First-principles data

| Crystal | Symmetry | Case | Functional | Remark | Result |
|---|---|---|---|---|---|
| bare SnO2(110) in the rutile structure | - | ordered monolayer of the alcohol C8H18O (R-OH → RO* + H*, R = octyl, H* on a surface anion), 2.33 molecules per nm², 1 per cell | rev-vdW-DF2 | this kind of calculation missed its lab check; sensitive to the slab's thickness; such changes were mostly too negative | work function shift ΔΦ on coating (vacuum-level step, excluding band bending) -1.24 eV |
| Al(C2H5)2(dmap) adsorbed on Al/Cu-terminated θ-CuAl2(101) | - | dmap: 1-dimethylamino-2-propoxide | rev-vdW-DF2 | this method missed its lab check on binding energies | ΔG_ads (harmonic approximation, 200 °C, 10 Pa) -0.16 eV; ΔG_ads (harmonic approximation, 300 °C, 10 Pa) 0.13 eV; ΔG_ads (harmonic approximation, 400 °C, 10 Pa) 0.42 eV |
| gaseous GeCl3(hfac) | - | name: trichloro(hexafluoroacetylacetonato)germane | binary-encounter-Bethe (BEB) theory on Hartree-Fock orbitals with an ωB97M-V threshold | not checked against measurements | electron energy at the ionization cross section maximum 96 eV |
| MgO | Fm-3m | Na on Mg's site next to Ti on Mg's site, charge -1, spin 1, about C2v symmetry, nucleus: Na with 6 O at 2.21 to 2.23 Å, part of the defect, 2.96 Å from the atom with the most spin | r2SCAN on HSE06 geometries | the isotropic part lacks core polarization | isotropic part of the sodium-23 hyperfine tensor -0.17 MHz; anisotropic HFCC b for Na-23 (A_parallel = a + 2b) 0.74 MHz |
| the reaction Cu(CH3NC(CH3)NCH2)* → Cu* + CH3NC(CH3)NCH2* on Cu(111) | - | - | rev-vdW-DF2 | - | Cu-N bond length in the transition state (breaking bond) 2.57 Å; absolute value of the transition-state imaginary frequency, frozen slab 61 cm-1; Q_ads^TS (Bader, net) -0.62 e; ZPE correction to the forward barrier 0.00 eV |
| single Mg atom adsorbed on Pd(100) | - | - | PBEsol | - | nearest-neighbor Pd distance at the lowest-energy site 2.57 Å; height above the topmost atom of the clean surface at the most stable adsorption site 1.67 Å; Bader charge at the preferred adsorption site 1.33 e; adatom spin moment magnitude (Hirshfeld) at the preferred adsorption site 0.00 μB |
| amorphous Ga-Zn oxide (Ga:Zn = 2:1) | - | O atom (bonded to 2 Ga and 1 Zn; to 2 Ga and 2 Zn without the defect; 3.05 Å from the defect) at an O vacancy (charge 0; the missing O was bonded to 2 Ga and 2 Zn; nearest metals Ga at 1.6 Å, Ga at 1.8 Å, Zn at 2.5 Å, Zn at 2.6 Å and Zn at 2.8 Å) | r2SCAN | not checked against measurements; a learned potential made the glass; with the core hole its sign may differ | initial-state oxygen 1s core-electron binding energy minus its mean value in the film without defects -0.46 eV; initial-state O 1s core-level shift (CLS) from the same atom's binding energy in the pristine structure -0.24 eV |
| the gas-phase silylation WBr5 + SiH2Cl2 → W(SiHCl2)Br4 + HBr | - | - | PBE0-D3(BJ)//ωB97X-D3(BJ) | not checked against measurements; strong spin-orbit coupling is left out; an atom bridges the metal and another atom in the product | 298 K reaction enthalpy 56.4 kJ mol⁻¹ |
| rutile (titanium dioxide) | - | Mo_Ti defect, charge +2, atom: O with 1 Mo at 1.84 Å and 2 Ti at 2.10 to 2.12 Å, 1.8 Å from the defect | HSE06 ΔSCF on r2SCAN geometries | such values missed their lab check | O 1s binding energy shift with respect to the pristine bulk 0.66 eV |
| MgZn3Se4 | P-43m | P_i defect, an ordered alloy, in the growth that favours it most, with chemical potentials relative to the elements of 0 eV for P | r2SCAN with HSE06 band edges | a lower state may be missing; the defect may not keep this charge in a larger cell; an unsure finite-size correction; not checked against measurements | formation energy (charge +5, Fermi level at VBM) 1.95 eV; formation energy (charge +4, Fermi level at VBM) 1.76 eV |
| boron-doped amorphous silica (4 B per 15 Si, Si30B8O72 supercell) | - | one N2 molecule, at one cell's lowest site, centred 3.21 Å from the nearest atom of the undisturbed glass, closest contact N to B 3.11 Å | PBE0-D3(BJ) on r2SCAN+rVV10 geometries | not checked against measurements; the glass is a bond-switching model | insertion energy (from the gas phase, negative when bound) -0.32 eV |
| Ga7AlAs8 | F-43m | interstitial Ar, an ordered alloy | r2SCAN with HSE06 band edges | a lower state may be missing | stable dopant charge state q (the only one) 0.00 e |
| MoSi2 (molybdenum disilicide) | I4/mmm | free-standing (110) slab, 2.94 nm thick,, 13 atomic layers, with 5.6 N atoms/nm² adsorbed in an ordered layer on the top face, 300 K, current along [1-10] | r2SCAN | not checked against measurements | Sharvin conductance per unit width 5.88 G₀/nm; G_ballistic/A 0.155 ×10¹⁵ S/m²; ballistic conductance per unit area normalised by its bulk value 1.37; (σ/τ)/(σ/τ)_bulk at equal constant τ 0.811; ballistic conductance normalized to the clean-film value in the same crystallographic direction 0.730 |
| tetragonal barium titanate | P4mm | Er_Ti defect, with the pure elements as reservoirs | r2SCAN with HSE06 band edges | the perfect host is probably unstable at 0 K; the guest's 4f shell is frozen; not checked against measurements | formation energy for E_F in the middle of the band gap 1.01 eV; ground-state defect charge for E_F − E_V = E_g/2 -1 e |
| diamond (carbon) | - | nearest-neighbor B_C–C_i pair, in its lowest form at each charge | r2SCAN | the spin is unsure | (-1/0) thermodynamic transition level above the valence band edge 1.80 eV; pressure coefficient of ε(0/-1) − E_V 6 meV/GPa; d[E_C − ε(0/-1)]/dP -1 meV/GPa |
| gaseous CrOCl | - | name: chlorooxochromium | binary-encounter-Bethe (BEB) theory on G0W0 levels//ωB97X-D3(BJ) | not checked against measurements | 10 eV total electron ionisation (EI) cross-section 0.0178 Å²; 12 eV total electron ionisation (EI) cross-section 0.143 Å²; 15 eV total electron ionisation (EI) cross-section 1.15 Å²; 20 eV total electron ionisation (EI) cross-section 2.99 Å²; 30 eV total electron ionisation (EI) cross-section 5.44 Å²; 50 eV total electron ionisation (EI) cross-section 7.61 Å² |
| corundum (alumina) | - | Te_O defect, net spin 1 μB at charge +5 and 0 μB at charge +4, in a metastable form at charge +4 | HSE06 | it has rearranged away from the named sites; an unsure charge correction | mass-weighted atomic displacement between the relaxed +5 and +4 charge states 2.40 amu^½ Å; maximum ionic displacement between the +5 and +4 charge states 0.16 Å |
| β-phase Si3N4(0001) at coverages of 6.0 NH2 nm⁻² and 6.0 NH nm⁻² | - | reaction N-H* + YCp3 → N-Y(C5H5)2* + CpH (first ligand exchange), 1.50 nm² cell | rev-vdW-DF2//r2SCAN+rVV10 | r2SCAN+rVV10 missed its lab check on barriers | ΔE‡ relative to the adsorbed reactants 1.62 eV; TS energy relative to isolated reactants 0.71 eV; E_a,rev (from adsorbed products) 0.66 eV; largest energy rise from any state to any later state along the reaction coordinate, including product desorption 1.62 eV |
| monoclinic hafnium oxide | - | nearest-neighbor C_O–V_O pair, on the O site with 3 Hf neighbours at a mean 2.08 Å and the O site with 3 Hf neighbours at a mean 2.08 Å, net spin 1 μB at charge +3 and 0 μB at charge +2, in a metastable form at charge +2 | HISS + one-dimensional multiphonon theory with HSE06 coupling | it has rearranged away from the named sites; one charge is never the lowest (negative U); other routes probably dominate; depends on where the coupling is taken; such values missed their lab check badly, and real capture can be far faster | electron capture cross-section σ_n at 300 K via direct multiphonon emission, defect charge q = +3 before capture 1.9e-22 cm² |
| W_Zn with added H near the a-Al2O3/a-InGaZn4O7 interface | - | 0.0 Å into the amorphous Al2O3 from interface 1 | r2SCAN | one site in one model; the passivant doesn't stay bonded at the defect; a lower electronic state wasn't relaxed; its depth differs with its charge; not checked against measurements | dissociation energy for release of a free H atom, defect charge q = +1 in both initial and final states 1.59 eV |
| amorphous In-Zn oxide (In:Zn = 5:1) | - | O atom (of a hydroxyl; neighbours Zn at 2.02 Å (which has 4 O), In at 2.18 Å (6 O), In at 2.37 Å (6 O); H at 0.992 Å; 0.99 Å from the defect) at interstitial H (charge +1; as a hydroxyl; nearest metals Zn at 2.4 Å, In at 2.6 Å, In at 2.7 Å, In at 3.0 Å and In at 3.1 Å) | r2SCAN with half a core hole | such values missed their lab check; a learned potential made the glass | shift in the O K-edge absorption threshold with respect to the same atom without the defect 1.71 eV; O K-edge absorption centroid shift relative to the same atom without the defect 1.55 eV |
| H-terminated Si(111) (one H per surface Si atom) | - | ordered monolayer of the alkene C8H7F9 (Si-H* + R-CH=CH2 → Si-CH2CH2R*, R = 1H,1H,2H,2H-perfluorohexyl), 2.61 molecules per nm², 1 per cell | BEEF-vdW on rev-vdW-DF2 geometries | not checked against measurements | average reaction energy per adsorbate (uncoated surface and gas as reference, negative = favourable) -1.66 eV |
| amorphous InZnO_x (In/Zn = 1/1) | - | O atom (of a hydroxyl; neighbours Zn at 2.03 Å (which has 4 O), In at 2.22 Å (6 O), In at 2.41 Å (5 O); H at 0.980 Å; 0.98 Å from the defect) at interstitial H (charge +1; as a hydroxyl; nearest metals In at 2.4 Å, Zn at 2.4 Å, In at 2.7 Å, Zn at 2.7 Å and In at 2.7 Å) | r2SCAN | not checked against measurements; a learned potential made the glass; without the cell's charged background, about 0.2 eV higher per unit of positive charge; with the core hole its sign may differ | initial-state oxygen 1s core-electron binding energy minus its mean value in the film without defects 0.91 eV; initial-state O 1s core-level shift (CLS) from the same atom's binding energy in the pristine structure 1.55 eV |
| the second transition state in the aqueous oxidation of the Si-Si bond of SiF3-SiH3 (a cluster model of silicon) by H2O2 with F⁻ | - | 3 further explicit waters, etchant at 1 mol/L, its parts already together, multistep oxidation; at this point: Si-O forms and 2 H transfers | B3LYP-D4/C-PCM | - | length of the Si–Si bond to the leaving group 2.397 Å; modulus of the imaginary frequency ω_i 526 cm-1; length of the forming Si–O bond 1.859 Å; angle between the forming bond and the leaving-group bond 86 degrees |